Computed values

Formula; Space group; Functional; Formation energy per atom [eV/atom]
Pb2VO2(SeO3)2Cl; #4; r2SCAN+rVV10; -1.51
SrNb2O4; Pbcm; r2SCANh; -2.91
ScGaO3; C2/m; r2SCANh; -3.01
CaTm2O4; #62; DFT (r2SCAN); -3.75